With rVV10, we obtain for WMoSe$_{4}$ in P-6m2, no. 187 a heat of formation of -0.53 eV atom⁻¹.
Calculations on Mg$_{3}$Sb$_{2}$As$_{2}$P$_{2}$ in Cmm2, no. 35 (1/1 superlattice) with r²SCAN yield a heat of formation of -0.18 eV atom⁻¹.
With AM05, we obtain for NaLiBi$_{2}$Te$_{4}$ in I-4m2, no. 119 (1/1 superlattice) a heat of formation of -0.49 eV atom⁻¹.
With revTPSS, we obtain for Ti$_{4}$CN$_{3}$ in Cmmm, no. 65 (remark: doubtful: it includes the strain energy of another functional's geometry) a heat of formation of -1.64 eV atom⁻¹.
With LDA, we obtain for NaAgO in Pmmm, no. 47 (1/1 superlattice) a heat of formation of -0.93 eV atom⁻¹.
With GGA-PBE, we obtain for RbLaHfZrO$_{6}$ in Cm, no. 8 (1/1 superlattice) a heat of formation of -3.24 eV atom⁻¹.
Calculations on PbSnF2I2 in P4mm with SCAN (remark: doubtful: it includes the strain energy of another functional's geometry) yield a heat of formation of -1.55 eV atom⁻¹.
With PET-OMat-S (machine-learned potential), we obtain for NbSiC$_{2}$ in P6$_{3}$mc, no. 186 a heat of formation of 0.14 eV atom⁻¹.
Calculations on D022 NbGa$_{3}$ with GGA-PBEsol (remark: doubtful: it includes the strain energy of another functional's geometry) yield a heat of formation of -0.37 eV atom⁻¹.
Calculations on YBiO$_{2}$Cl$_{2}$ in P4mm, no. 99 (1/1 superlattice) with LDA yield a heat of formation of -2.53 eV atom⁻¹.
Calculations on SbNbC$_{2}$ in P6$_{3}$mc, no. 186 with r2SCAN+D3(BJ) yield a heat of formation of 0.62 eV atom⁻¹.
Calculations on GaAlBi$_{2}$ in P3m1, no. 156 with PET-OMat-S (machine-learned potential) yield a heat of formation of 0.08 eV atom⁻¹.
With GGA-PBEsol, we obtain for ScVSi$_{2}$ in Pmn2$_{1}$, no. 31 (remark: doubtful: it includes the strain energy of another functional's geometry) a heat of formation of -0.66 eV atom⁻¹.
Calculations on Mg$_{2}$Zn$_{2}$S$_{3}$Te in Pmm2, no. 25 with GGA-PBE yield a heat of formation of -0.95 eV atom⁻¹.
With PET-OMat-S (machine-learned potential), we obtain for Pt6SbAs in I4mm (1 + 1 superlattice) a heat of formation of -0.11 eV atom⁻¹.
With GGA-PBEsol, we obtain for Cd$_{4}$S$_{2}$TeSe in I-42m, no. 121 a heat of formation of -0.52 eV atom⁻¹.